HfPdP (P-62m)
functional: PET-OMat-S (machine-learned potential)
arithmetic mean of the Voigt and Reuss shear moduli: 57.59 GPa
polycrystalline Young's modulus (Hill): 154.2 GPa
second-order elastic constant C11: 224.2 GPa
second-order elastic constant C12: 115.1 GPa
second-order elastic constant C13: 138.4 GPa
second-order elastic constant C33: 205.7 GPa

Cu (Fm-3m)
functional: EAM (force field)
arithmetic mean of the Voigt and Reuss shear moduli: 46.16 GPa
polycrystalline Young's modulus (Hill): 124.7 GPa
second-order elastic constant C11: 167.4 GPa
second-order elastic constant C12: 124.5 GPa
second-order elastic constant C44: 76.58 GPa
ν (Hill average): 0.350
experimental value: shear modulus 46 GPa (99.90% pure), Young's modulus 129.8 GPa (isotropic), C11 176.2 GPa (fcc), C12 121.4 GPa (fcc), C44 75.4 GPa (cubic, single crystal, 298 K), Poisson's ratio 0.36 (commercially pure)

monoclinic CdKLiS2 (C2/m)
functional: SevenNet-0 (machine-learned potential)
arithmetic mean of the Voigt and Reuss shear moduli: 11.18 GPa
polycrystalline Young's modulus (Hill): 29.52 GPa
ν (Hill average): 0.321
longitudinal acoustic velocity (polycrystalline average): 3.825 km/s
vt (polycrystal): 1.965 km/s
Debye temperature (elastic): 222.5 K

monoclinic Al7Nb2Ni2Ta (Cm)
functional: MACE-MPA-0 (machine-learned potential)
arithmetic mean of the Voigt and Reuss shear moduli: 75.80 GPa
polycrystalline Young's modulus (Hill): 196.2 GPa
ν (Hill average): 0.294
longitudinal acoustic velocity (polycrystalline average): 6.491 km/s
vt (polycrystal): 3.504 km/s
Debye temperature (elastic): 471.3 K

Ga6AsSb5 (Pmm2)
functional: DFT-PBEsol
arithmetic mean of the Voigt and Reuss shear moduli: 30.82 GPa
polycrystalline Young's modulus (Hill): 77.46 GPa
ν (Hill average): 0.257
estimated Vickers hardness (empirical correlation): 4.653 GPa
longitudinal acoustic velocity (polycrystalline average): 4.125 km/s
vt (polycrystal): 2.360 km/s

CeRuCr (Imma)
functional: PET-OMat-S (machine-learned potential)
remark: not the ground state
arithmetic mean of the Voigt and Reuss shear moduli: 18.77 GPa
polycrystalline Young's modulus (Hill): 53.64 GPa
ν (Hill average): 0.429
longitudinal acoustic velocity (polycrystalline average): 3.993 km/s
vt (polycrystal): 1.412 km/s
Debye temperature (elastic): 184.9 K

cubic KN2Ta (Fd-3m)
functional: PET-MAD-S 1.6+D3(BJ) (machine-learned potential)
arithmetic mean of the Voigt and Reuss shear moduli: 26.33 GPa
polycrystalline Young's modulus (Hill): 72.83 GPa
second-order elastic constant C11: 119.0 GPa
second-order elastic constant C12: 95.93 GPa
second-order elastic constant C44: 45.31 GPa
ν (Hill average): 0.383

hexagonal AsLu2Te (P63/mmc)
functional: MACE-MPA-0 (machine-learned potential)
arithmetic mean of the Voigt and Reuss shear moduli: 34.39 GPa
polycrystalline Young's modulus (Hill): 86.83 GPa
second-order elastic constant C11: 109.3 GPa
second-order elastic constant C12: 35.00 GPa
second-order elastic constant C13: 44.28 GPa
second-order elastic constant C33: 84.35 GPa

orthorhombic Co2FeMn3Ni6 (Pmm2)
functional: MACE-MPA-0 (machine-learned potential)
arithmetic mean of the Voigt and Reuss shear moduli: 98.39 GPa
polycrystalline Young's modulus (Hill): 247.3 GPa
ν (Hill average): 0.257
longitudinal acoustic velocity (polycrystalline average): 6.016 km/s
vt (polycrystal): 3.441 km/s
Debye temperature (elastic): 504.3 K

cubic In3Lu (Pm-3m), at the lattice parameters of NpIn3
functional: SevenNet-l3i5 (machine-learned potential)
arithmetic mean of the Voigt and Reuss shear moduli: 9.80 GPa
polycrystalline Young's modulus (Hill): 27.48 GPa
second-order elastic constant C11: 57.05 GPa
second-order elastic constant C12: 41.39 GPa
second-order elastic constant C44: 11.39 GPa
ν (Hill average): 0.402

orthorhombic AgAl3CuNi3 (Pmm2)
functional: SevenNet-0 (machine-learned potential)
arithmetic mean of the Voigt and Reuss shear moduli: 37.33 GPa
polycrystalline Young's modulus (Hill): 102.7 GPa
ν (Hill average): 0.375
longitudinal acoustic velocity (polycrystalline average): 5.247 km/s
vt (polycrystal): 2.344 km/s
Debye temperature (elastic): 334.1 K

trigonal Al2N2TaTi3 (P-3m1), P-3m1 configuration, 17% heteroatomic pairs
functional: PET-OMat-S (machine-learned potential)
arithmetic mean of the Voigt and Reuss shear moduli: 107.5 GPa
polycrystalline Young's modulus (Hill): 262.6 GPa
max. Γ phonon freq. (computed cell): 587.5 1/cm
ΔE vs. P3m1 order: 0.862 meV atom⁻¹
ν (Hill average): 0.222
longitudinal acoustic velocity (polycrystalline average): 6.931 km/s